Computed values

α-cristobalite SiO2(101) with 4.9 single silanols per nm², O atom (in C2H8AlHfO3; bonded to H and Hf; accepting an H bond from O) of the adsorbed product of the step Hf-O-H* + AlMe3 → Hf-O-AlMe2* + CH4 (earlier: HfCl4 binds at O-H and loses Cl as HCl, then H2O replaces the grafted group's Cl with OH, releasing HCl (three times)), coverage 0.61 per nm² by HSE06 ΔSCF on r2SCAN+rVV10 geometries (remark: its lab check passed, but had no case like this; the product may have lower forms) => E$_{B}$(O 1s) (adsorbate-free surface E$_{vac}$ = 0, calibrated to one experimental line) 537.92 eV, O 1s BE shift from the substrate signal -0.03 eV